Task: estimate the hybrid DFT (HSE06) result for Ba2HfS4 [I4/mmm].
Answer: theoretical bandgap energy 1.34 eV

Task: estimate the r²SCAN+SOC result for NbVB2 [Pmc21].
Answer: formation energy -0.83 eV per atom

Q: What does BLYP give for Cs2PbClI2Br3 [Fmm2] (remark: doubtful: it includes the strain energy of another functional's geometry)?
A: The formation energy is -1.10 eV per atom.

Task: estimate the SevenNet-0 (machine-learned potential) result for ZrAuLi [I4mm] (remark: doubtful: it relaxed to a cell whose proportions differ from the given one's by over 8%).
Answer: bulk modulus 95 GPa

Q: What does DFT (r2SCAN) give for Nb4ZnGeC2 [P-6m2] (lattice parameters set to Nb4AlGeC2 values)?
A: The electronic DOS in a window of about ±0.2 eV centered on the Fermi energy is 0.421 states/eV per atom.

Q: What does rev-vdW-DF2 give for Li2GeSe3 [Imm2]?
A: The average volume per atom is 23.9 Å³ per atom.

Q: What does PET-MAD-S 1.6 (machine-learned potential) give for InGa4AlN6 [P3m1]?
A: The softest optical mode frequency at q = 0 (negative if unstable) is 64.09 cm⁻¹, the average lattice thermal conductivity at 300 K is 80.27 W/m-K, the lattice thermal conductivity perpendicular to the c axis at 300 K is 97.34 W/m-K, the κL along the c axis at 300 K is 46.13 W/m-K and the average κL at 300 K (isotopically pure) is 87.25 W/m-K.

Q: What does DFT (r2SCAN) give for rock-salt InSb?
A: The electronic DOS in a window of about ±0.4 eV centered on the Fermi energy is 0.557 states/eV per atom.

Q: What does DFT (r2SCAN) give for Pb3Zn2Te5 [I-4m2]?
A: The density is 5.947 g cm⁻³, the average nearest-neighbor distance is 2.866 angstrom, the unit-cell edge length a is 4.583 angstrom, the cell length c is 36.96 angstrom and the average nearest-neighbor distance at the 4-coordinate Pb site is 3.132 angstrom.

Q: What does DFT (PBEsol) give for NbNi2 [P6/mmm] (on the lattice of MoNi2)?
A: The electronic DOS in a window of about ±0.2 eV centered on the Fermi energy is 1.214 states/eV per atom, the Fermi velocity averaged over the Fermi surface is 3.497 10⁵ m/s and the maximum local spin moment is 0.000 μ_B.

Q: What does hybrid DFT (HSE06) give for AgZnScSe3 [Cm] (lattice parameters set to AgZnGaSe3 values) (remark: without LO-TO splitting)?
A: The top zone-centre optical mode is 322 cm⁻¹.

Task: estimate the PET-OMat-S (machine-learned potential) result for AlB3P2As2 [P3m1] (+2% biaxial strain parallel to (0001)).
Answer: energy difference ΔE with respect to the unstrained lattice 7.192 meV per atom and average in-plane normal stress (+ tensile, − compressive) 3.697 GPa